DFT results

Compound  System  Method  Remark  Initial-state In 1s core-level binding energy shift relative to the In average in the defect-free film [eV]  Initial-state ΔBE(In 1s) vs. the same atom without the defect [eV]
amorphous InGaZnO4 of low density (5.24 g/cm³)  In atom (bonded to 5 O; 3.85 Å from the defect) at an O vacancy holding one H (charge +1; as H on metal; the missing O was bonded to 2 Ga and 1 Zn; nearest metals Ga at 1.8 Å, Ga at 2.1 Å, Zn at 2.7 Å, In at 3.6 Å and In at 3.9 Å)  r2SCAN  not checked against measurements; a learned potential made the glass; without the cell's charged background, about 0.2 eV higher per unit of positive charge; with the core hole its sign may differ  0.23  0.34